Compound; Symmetry; Case; Theory; Result
Tl₃OAt; P6₃/mmc; -; r²SCAN; "length of lattice vector a 7.389 Å; unit-cell parameter c 6.488 Å"
La₂AgSi; P2₁/m; -; PBEsol; B_0 54 GPa
LiCa₂TcH₆; Fm3̄m; substitutional Fe impurity at the Tc site (Fe_Tc), 1 in 4; TASK; "net spin magnetization integrated over the cell 1.002 μB; largest single-site spin moment (m_max) 0.966 μB"
Ta3WC4; C2/m; -; HSE06; calculated band gap 0.00 eV